r²SCAN+rVV10//rev-vdW-DF2 run on adsorbed CH2OH on Rh(111) with preadsorbed F at 11.9 atoms/nm², 1.01 nm² cell (remark: the same calculation in rev-vdW-DF2 missed its lab check on clean surfaces; includes a transfer of charge that depends on the cell, and is probably overstated; the slab's lower magnetic state isn't used) finished: energy of formation from CH4(g), H2O(g) and H2(g) = 0.04 eV
r²SCAN+rVV10//rev-vdW-DF2 run on SiCl3 adsorbate on Si-terminated Mo3Si(110) bearing 8.9 C atoms nm⁻², 1.35 nm² cell (remark: the same calculation in rev-vdW-DF2 missed its lab check on clean surfaces; the surface itself rearranges; an adsorbed state may be short-lived; may include a further rebuilding of the surface) finished: energy of formation from HCl(g), SiH4(g) and H2(g) = -3.50 eV, change in adsorption energy relative to the clean surface (positive = weaker binding) = 0.25 eV
rev-vdW-DF2 run on SiH3SiHSiH3* on Si-terminated C54-TiSi2(111) with 10.3 preadsorbed CH3* per nm², 1.36 nm² cell (remark: this method missed its lab check on clean surfaces; the surface itself rearranges; the layer has a lower arrangement that the search missed; may include a further rebuilding of the surface) finished: energy of formation from SiH4(g) and H2(g) = 0.97 eV
HSE06 run on one H captured at an O vacancy in the amorphous phase of In2O3 (cells of 150 atoms), mean over 9 sites with 4 In around the site, Fermi level at the conduction band minimum, against ½O2 and ½H2 (remark: a learned potential made the glass; not checked against measurements) finished: defect formation energy, q = +1 = 2.27 eV